{"formula": "Co4 Mn3 Pt1", "sg": "P-4m2", "case": "+3% [100]/[001] shear strain", "xc": "PBEsol", "remark": "doubtful: a reported test of magnetic order or of stability may not show what is said of it", "max. atomic spin moment m_s [μB]": 2.833}
{"formula": "MnCO3", "sg": "P2/c", "case": "spins parallel", "xc": "r2SCAN", "max. atomic spin moment m_s [μB]": 4.576, "experimental value": "MnCO3 (calcite, R-3c): ordered moment 5 μB (for Mn)"}
{"formula": "Ba2 Mn1 S6 U1", "sg": "Fm-3m", "case": "[110] axis strained uniaxially by +1%", "xc": "TASK", "max. atomic spin moment m_s [μB]": 4.199}
{"formula": "F6 In1 Ni1 Tl1", "sg": "P312", "case": "in the unit cell of TlNiGaF6", "xc": "optB88-vdW", "max. atomic spin moment m_s [μB]": 1.660}
{"formula": "Ag2 Ce1 In1", "sg": "P42/mmc", "xc": "PBEsol", "max. atomic spin moment m_s [μB]": 0.794, "ΔE vs. Fm-3m order [meV/atom]": 229.8, "experimental value": "Ag2 Ce1 In1 (L21 Heusler, Fm-3m): ordered moment 0.95 μB (for Ce, 2 K, neutron diffraction)"}
{"formula": "F3 Ni1", "sg": "R-3", "xc": "HSE06", "max. atomic spin moment m_s [μB]": 1.532}
{"formula": "Cl3 Cs1 V1", "sg": "P63/mmc", "case": "ε_biax = +1.5% in the (0001) plane", "xc": "PBEsol", "remark": "doubtful: the run may have ended in a false, metastable or unconverged electronic or spin state", "max. atomic spin moment m_s [μB]": 1.867, "strain energy [meV/atom]": 0.537, "average of the two in-plane principal stresses (tension taken as positive) [GPa]": 0.579, "experimental value": "unstrained Cl3 Cs1 V1 (CsNiCl3 type, P63/mmc): ordered moment 1.9 μB (single crystal, for V, extrapolated to 0 K)"}
{"formula": "F6 K1 Mn1 Rb1", "sg": "F-43m", "case": "++−− spin pattern", "xc": "HSE06", "max. atomic spin moment m_s [μB]": 2.889}
{"formula": "Cr1 F6 Pt1", "sg": "P-31c", "xc": "r2SCAN", "max. atomic spin moment m_s [μB]": 2.575}
{"formula": "Co1 Cs5 O2 Se1", "sg": "P4/mmm", "xc": "PBEsol+SOC", "max. atomic spin moment m_s [μB]": 1.713, "magnitude of the largest atomic orbital magnetic moment [μB]": 0.029}
{"formula": "ZnMnAsO", "sg": "P4/nmm", "case": "spins up-up-down-down", "xc": "LDA", "max. atomic spin moment m_s [μB]": 3.263, "energy difference ΔE with respect to the FM-initialised solution [meV per Mn atom]": -6.729}
{"formula": "C12H12Br2Cl2CuN2", "sg": "P-1", "case": "ε_biax = -1.5% in the (001) plane", "xc": "r²SCAN+D4", "max. atomic spin moment m_s [μB]": 0.547}
{"formula": "Ba2 Mn1 O6 Pb1", "sg": "P-3m1", "case": "magnetic ordering: 120° spiral", "xc": "HSE06", "remark": "doubtful: differences from other cells or methods may come from unequal k-meshes, smearings or other settings", "max. atomic spin moment m_s [μB]": 2.986}
{"formula": "C16H28CuN2O2", "sg": "C2/c", "case": "-0.75% biaxial strain in the (100) plane", "xc": "Hartree-Fock", "max. atomic spin moment m_s [μB]": 0.930}
{"formula": "Fe1 O4 S1", "sg": "C2/c", "case": "in the unit cell of CuSO4", "xc": "WC", "max. atomic spin moment m_s [μB]": 3.465, "experimental value": "unstrained Fe1 O4 S1 (orthorhombic, Cmcm): ordered moment 4.1 μB (for Fe, 4.2 K)"}
{"formula": "F6 Ga1 K1 Ni1", "sg": "P312", "xc": "HSE06", "max. atomic spin moment m_s [μB]": 1.790, "median optical excitation energy [eV]": 18.77}